First-principles data

L12 Ni3Sn [Pm-3m, No. 221] by rev-vdW-DF2 → DOS within ~0.4 eV of E_F 0.851 states/eV per atom
Fe1 Mn6 Pt1 [P-6m2, No. 187] by PBEsol → DOS within ~0.4 eV of E_F 1.153 states/eV per atom
Al1 Co3 Sc2 [R-3m, No. 166], substitutional Si on the Al site, 1 out of 4 by r²SCAN → DOS within ~0.4 eV of E_F 1.101 states/eV per atom
AgCu6In [P-6m2] by HSE06 → DOS within ~0.4 eV of E_F 0.200 states/eV per atom
ordered Hf0.5Ti1.5CN [R-3m, No. 166] by HISS → DOS within ~0.4 eV of E_F 0.243 states/eV per atom
Au1 Sc1 Zn1 [P-62m, No. 189] by r²SCAN → DOS within ~0.4 eV of E_F 0.616 states/eV per atom
C15 YCo2, substitutional Sr on the Y site, 6.25% Sr doping by PBEsol → DOS within ~0.4 eV of E_F 1.210 states/eV per atom, near-E_F spin polarization -55.10 %, total spin magnetic moment of the cell 30.49 μ_B, largest local spin magnetic moment μ_spin 1.204 μ_B
Cu2 Li1 P2 Yb1 [P-3m1, No. 164], neutral Yb vacancy, 24-atom host supercell by HSE06 → DOS within ~0.4 eV of E_F 0.367 states/eV per atom
Pd7SeTe8 [C2/m], middle pair by HSE06 → DOS within ~0.4 eV of E_F 0.431 states/eV per atom
Hf2TiPd2Ni2Sb4 [P1], Ag substituting for Ni (site 1 of 2), 1 in 6 by HSE06 → DOS within ~0.4 eV of E_F 0.262 states/eV per atom
Pt2Ni3Sn4 [P3m1], neutral Ni vacancy (next to 2 Pt and 6 Sn), 36-atom cell by HISS → DOS within ~0.4 eV of E_F 0.304 states/eV per atom
Ag1 Ge2 Pd1 Sr1 [I-4m2, No. 119] by HSE12 → DOS within ~0.4 eV of E_F 0.328 states/eV per atom